First-principles data

Within r²SCAN, SrAu6InSb2 (Cmcm) is found to have a 5d-projected electron count per Au site in the occupied bands of 9.7, an occupied Au 5d band center relative to the Fermi level of -4.77 eV, a 5s-projected electron count per In site in the occupied bands of 1.4, an occupied In 5s band center relative to the Fermi level of -6.13 eV, a 5p-projected electron count per In site in the occupied bands of 2.4 and an occupied In 5p band center relative to the Fermi level of -3.80 eV.

Cu2Ba2As3 (Cmcm) was studied in r2SCAN+rVV10, where its 5p-projected electron count per Ba site in the occupied bands equals 6.0, its occupied Ba 5p band center relative to the Fermi level equals -13.46 eV, its 3d-projected electron count per Cu site in the occupied bands equals 9.8, its occupied Cu 3d band center relative to the Fermi level equals -2.94 eV, its 4s-projected electron count per As site in the occupied bands equals 1.7 and its occupied As 4s band center relative to the Fermi level equals -10.64 eV.

pyrochlore Ru2Cd2O7 was studied in r²SCAN, where its 4d-projected electron count per Cd site in the occupied bands equals 9.9, its occupied Cd 4d band center relative to the valence band maximum equals -6.83 eV, its 4d-projected electron count per Ru site in the occupied bands equals 5.5, its occupied Ru 4d band center relative to the valence band maximum equals -4.38 eV, its 2p-projected electron count per O site in the occupied bands equals 4.9 and its occupied O 2p band center relative to the valence band maximum equals -3.40 eV.

Within r²SCAN, Li2Mg2PdAuGa2 (P-4m2) is found to have a 4d-projected electron count per Pd site in the occupied bands of 9.5, an occupied Pd 4d band center relative to the Fermi level of -3.50 eV, a 5d-projected electron count per Au site in the occupied bands of 9.7, an occupied Au 5d band center relative to the Fermi level of -5.35 eV, a 4s-projected electron count per Ga site in the occupied bands of 1.4 and an occupied Ga 4s band center relative to the Fermi level of -6.61 eV.

Within r²SCAN, In7Pt4Y3 (C2/m) is found to have a 4d-projected electron count per Y site in the occupied bands of 1.9, an occupied Y 4d band center relative to the Fermi level of -2.45 eV, a 5d-projected electron count per Pt site in the occupied bands of 9.0, an occupied Pt 5d band center relative to the Fermi level of -3.42 eV, a 5s-projected electron count per In site in the occupied bands of 1.1 and an occupied In 5s band center relative to the Fermi level of -6.13 eV.

Within r2SCAN+U, NiCuK2O4 (Fdd2) is found to have a 2p-projected electron count per O site in the occupied bands of 5.0 and an occupied O 2p band center relative to the valence band maximum of -2.44 eV.

Within r²SCAN, Li7H5O (Cmcm) is found to have a 2p-projected electron count per O site in the occupied bands of 5.5, an occupied O 2p band center relative to the valence band maximum of -1.32 eV, a 1s-projected electron count per H site in the occupied bands of 1.6 and an occupied H 1s band center relative to the valence band maximum of -2.02 eV.

Within r²SCAN, IrHfGe (P-62m) is found to have a 4p-projected electron count per Ge site in the occupied bands of 3.0 and an occupied Ge 4p band center relative to the Fermi level of -4.15 eV.

Within r²SCAN, AlPO4 (Ima2) is found to have a 3p-projected electron count per Al site in the occupied bands of 0.7, an occupied Al 3p band center relative to the valence band maximum of -4.41 eV, a 3p-projected electron count per P site in the occupied bands of 1.1, an occupied P 3p band center relative to the valence band maximum of -5.22 eV, a 2p-projected electron count per O site in the occupied bands of 5.1 and an occupied O 2p band center relative to the valence band maximum of -2.72 eV.

Within r²SCAN, Yb2RaF8 (C2/m) is found to have a 5d-projected electron count per Yb site in the occupied bands of 0.9, an occupied Yb 5d band center relative to the valence band maximum of -3.73 eV, a 4f-projected electron count per Yb site in the occupied bands of 13, an occupied Yb 4f band center relative to the valence band maximum of -1.07 eV, a 2p-projected electron count per F site in the occupied bands of 5.6 and an occupied F 2p band center relative to the valence band maximum of -2.85 eV.

Within r²SCAN, Ti3RhGa2 (P4/mmm) is found to have a 3d-projected electron count per Ti site in the occupied bands of 2.9, an occupied Ti 3d band center relative to the Fermi level of -1.72 eV, a 4d-projected electron count per Rh site in the occupied bands of 8.2, an occupied Rh 4d band center relative to the Fermi level of -3.18 eV, a 4s-projected electron count per Ga site in the occupied bands of 1.1 and an occupied Ga 4s band center relative to the Fermi level of -6.88 eV.

UY2K3Se6 (C2/m) was studied in r2SCAN+rVV10, where its 3p-projected electron count per K site in the occupied bands equals 6.0, its occupied K 3p band center relative to the valence band maximum equals -15.05 eV, its 4d-projected electron count per Y site in the occupied bands equals 1.7, its 6d-projected electron count per U site in the occupied bands equals 1.9, its 5f-projected electron count per U site in the occupied bands equals 3.2 and its occupied U 5f band center relative to the valence band maximum equals -0.19 eV.

Ga6TcGd2 (Fm-3m) was studied in r²SCAN, where its 5d-projected electron count per Gd site in the occupied bands equals 2.2, its occupied Gd 5d band center relative to the Fermi level equals -2.79 eV, its 4f-projected electron count per Gd site in the occupied bands equals 7.1, its occupied Gd 4f band center relative to the Fermi level equals -5.58 eV, its 4d-projected electron count per Tc site in the occupied bands equals 6.2 and its occupied Tc 4d band center relative to the Fermi level equals -2.28 eV.

Within r2SCAN+rVV10, AmTl2P2S7 (C2/m) is found to have a 3p-projected electron count per P site in the occupied bands of 2.9, a 3p-projected electron count per S site in the occupied bands of 4.5 and an occupied S 3p band center relative to the valence band maximum of -2.43 eV.

SnTl2LiBr5 (Cmc21) was studied in r2SCAN+rVV10, where its 4p-projected electron count per Br site in the occupied bands equals 5.4 and its occupied Br 4p band center relative to the valence band maximum equals -2.02 eV.

InBiNa2Se4 (P2/m) was studied in r2SCAN+rVV10, where its 6s-projected electron count per Bi site in the occupied bands equals 2.0, its occupied Bi 6s band center relative to the valence band maximum equals -9.82 eV, its 6p-projected electron count per Bi site in the occupied bands equals 2.2, its 5s-projected electron count per In site in the occupied bands equals 1.0, its occupied In 5s band center relative to the valence band maximum equals -5.65 eV and its 5p-projected electron count per In site in the occupied bands equals 1.6.